Computed values

r2SCAN+U gives monoclinic RbCr3O8 (C2/m) a shortest Cr–O distance of 1.60 Å and a shortest Rb–O distance of 2.95 Å.

r2SCAN predicts that orthorhombic Al4As2O9 (Pbam) has a shortest Al–O distance of 1.71 Å and a shortest As–O distance of 1.82 Å.

r2SCAN+U gives rhombohedral CaNi3CoO8 (R-3m) a shortest Ni–O distance of 1.86 Å, a shortest Co–O distance of 1.90 Å and a shortest Ca–O distance of 2.38 Å.

r2SCAN+rVV10 gives monoclinic BaIn2P2 (P2_1/m) a shortest In–P distance of 2.59 Å and a shortest Ba–P distance of 3.15 Å.